First-principles data

1. tetragonal Pt₂Si (space group I4/mmm, No. 139), under uniaxial tension along [100], all other stress components relaxed: r²SCAN (remark: not checked against measurements; the crystal gives way abruptly) nominal tensile strain at the stress maximum 9.7 %
2. hexagonal TaN (space group P6̄2m, No. 189), ε phase, tension parallel to [0001] under uniaxial-stress conditions: r²SCAN (remark: not checked against measurements; in r2SCAN an instability sets in before the peak) nominal tensile strain at the stress maximum 32.5 %
3. orthorhombic HfSi₂ (space group Cmcm, No. 63), C49 structure with c < a < b, stretched along [001], all other stresses fully relaxed: PBEsol (remark: not checked against measurements; in r2SCAN an instability sets in before the peak) nominal tensile strain at the stress maximum 21.2 %
4. cubic AlSb (space group F4̄3m, No. 216), under uniaxial tension along [110], all other stress components relaxed: PBEsol (remark: not checked against measurements) nominal tensile strain at the stress maximum 17.5 %
5. hexagonal Ge (space group P6₃/mmc, No. 194), hexagonal-diamond structure, in tension along [10-10], other stresses relaxed: RPBE (remark: not checked against measurements) nominal tensile strain at the stress maximum 20 %
6. orthorhombic PtSi (space group Pnma, No. 62), MnP-type, b < a < c, uniaxial tension along [001], all other stress components relaxed: RPBE (remark: not checked against measurements; in r2SCAN the structure is unstable, or nearly so, even before it's strained; earlier instabilities weren't tested) nominal tensile strain at the stress maximum 13.8 %
7. cubic GaN (space group F4̄3m, No. 216), under uniaxial tension along [110], all other stress components relaxed: r²SCAN (remark: not checked against measurements) nominal tensile strain at the stress maximum 27.5 %
8. cubic AlNi₃ (space group Pm3̄m, No. 221), Cu3Au-type (L1_2), tensile loading in the [100] direction, zero transverse and shear stresses: r²SCAN (remark: not checked against measurements; in PBEsol an instability sets in before the peak) nominal tensile strain at the stress maximum 30 %
9. WS2 (space group P63/mmc), 2H polytype, in tension along [0001], other stresses relaxed: optB88-vdW (remark: not checked against measurements) nominal tensile strain at the stress maximum 11 %
10. BeO (space group P63mc), wurtzite structure, in tension along [0001], other stresses relaxed: RPBE (remark: not checked against measurements) nominal tensile strain at the stress maximum 9.4 %
11. hexagonal GaP (space group P6₃mc, No. 186), wurtzite, uniaxial tension along [0001], all other stress components relaxed: r²SCAN (remark: not checked against measurements) nominal tensile strain at the stress maximum 15 %
12. cubic AlFe (space group Pm3̄m, No. 221), under uniaxial tension along [111], all other stress components relaxed: r²SCAN (remark: not checked against measurements; a lower, probably false magnetic state was set aside; run without spin, though a magnetic state lies lower at the highest stress; in r2SCAN an instability sets in before the peak) nominal tensile strain at the stress maximum 25 %